DFT results

Crystal & Symmetry & Theory & Wire-grid polarisation extinction ratio for 248 nm light [dB] & Wire-grid transmittance T at λ = 248 nm [%] \\
\hline
CsSn6Te8 & Immm, orthorhombic & Meep, on r²SCAN+rVV10 & 15.6 & 40 \\